When the aqueous half-reaction [RuO(OH)4] + H2O + 2 H⁺ + 2 e⁻ ⇌ [Ru(OH)4(H2O)2] is calculated with r²SCAN-D4/SMD//B3LYP-D4 with 12 explicit outer waters (remark: the method's mean absolute error on like measurements is 0.30 V; a structure keeps a stray imaginary mode), the standard reduction potential vs SHE is 0.89 V.

When the aqueous half-reaction [Sn(OH)3(H2O)3]⁺ + 2 H⁺ + 2 e⁻ ⇌ [Sn(OH)(H2O)3]⁺ + 2 H2O is calculated with PBE0-D3(BJ)/SMD//B3LYP-D4 with no outer waters (remark: the same calculation in ωB97M-V/SMD missed its lab check; the method's mean absolute error on like measurements is 0.38 V), the standard reduction potential vs SHE is 0.44 V.

When the aqueous half-reaction [RuO4]⁻ + H2O + e⁻ ⇌ [RuO3(OH)2]²⁻ is calculated with r²SCAN-D4/SMD//B3LYP-D4 with no outer waters and a literature proton hydration energy (remark: the same calculation in ωB97M-V/SMD missed its lab check; the method's mean absolute error on like measurements is 0.26 V), the standard reduction potential vs SHE is -0.03 V.

We ran ωB97M-V/SMD//B3LYP-D4 with no outer waters on the aqueous half-reaction [Mn(OH)4(H2O)2]⁻ + H⁺ + e⁻ ⇌ [Mn(OH)3(H2O)]⁻ + 2 H2O (remark: this method missed its lab check; the method's mean absolute error on like measurements is 0.49 V; a structure keeps a stray imaginary mode) and found that its standard reduction potential vs SHE is 0.51 V.

When the aqueous half-reaction [MoF(OH)3(H2O)2] + e⁻ ⇌ [MoF(OH)3(H2O)2]⁻ is calculated with r²SCAN-D4/SMD//B3LYP-D4 with no outer waters and a literature proton hydration energy (remark: the same calculation in ωB97M-V/SMD missed its lab check; the method's mean absolute error on like measurements is 0.26 V), the standard reduction potential vs SHE is -1.33 V.

We ran LC-ωPBE-D3(BJ)/SMD//B3LYP-D4 with no outer waters and a literature proton hydration energy on the aqueous half-reaction [Ru(NO3)(H2O)5]²⁺ + e⁻ ⇌ [Ru(NO3)(H2O)5]⁺ (ligand, in any protonation state: nitrate) (remark: the same calculation in ωB97M-V/SMD missed its lab check; the method's mean absolute error on like measurements is 0.44 V) and found that its standard reduction potential vs SHE is 0.70 V.

When the aqueous half-reaction [TiO(H2O)5]²⁺ + e⁻ ⇌ [Ti(OH)2(H2O)4]⁺ is calculated with r²SCAN-D4/SMD//B3LYP-D4 with 12 explicit outer waters (remark: the method's mean absolute error on like measurements is 0.30 V), the standard reduction potential vs SHE is -0.42 V.

When the aqueous half-reaction [Fe(C2H5NO2)(OH)(H2O)4]²⁺ + e⁻ ⇌ [Fe(C2H4NO2)(H2O)4]⁺ + H2O (ligand, in any protonation state: glycinate) is calculated with ωB97M-V/SMD//B3LYP-D4 with no outer waters and a literature proton hydration energy (remark: this method missed its lab check; the method's mean absolute error on like measurements is 0.49 V), the standard reduction potential vs SHE is 1.26 V.

We ran PBE0-D3(BJ)/SMD//B3LYP-D4 with no outer waters and a literature proton hydration energy on the cathodic half-reaction converting [CoF₂(H₂O)₄]⁺ to neutral [CoF₂(H₂O)₄] in aqueous media (remark: the same calculation in ωB97M-V/SMD missed its lab check; the method's mean absolute error on like measurements is 0.38 V) and found that its standard reduction potential vs SHE is 1.86 V.

We ran PBE0-D3(BJ)/SMD//B3LYP-D4 with 12 explicit outer waters on the aqueous half-reaction [VOF3(H2O)2] + H⁺ + e⁻ ⇌ [VF3(OH)(H2O)2] (remark: the method's mean absolute error on like measurements is 0.19 V; a species often fell apart among outer waters) and found that its standard reduction potential vs SHE is 0.79 V.

When the aqueous half-reaction [CrO3F2]²⁻ + H2O + 3 H⁺ + 3 e⁻ ⇌ [CrF2(OH)3(H2O)]²⁻ is calculated with PBE0-D3(BJ)/SMD//B3LYP-D4 with no outer waters (remark: the same calculation in ωB97M-V/SMD missed its lab check; the method's mean absolute error on like measurements is 0.38 V), the standard reduction potential vs SHE is 1.25 V.

When the half-reaction [Sb(OH)₄(H₂O)₂]⁺(aq) + 2 e⁻ → [Sb(OH)₄]⁻(aq) + 2 H₂O is calculated with PBE0-D3(BJ)/SMD//B3LYP-D4 with 12 explicit outer waters (remark: the method's mean absolute error on like measurements is 0.19 V), the standard reduction potential vs SHE is 0.33 V.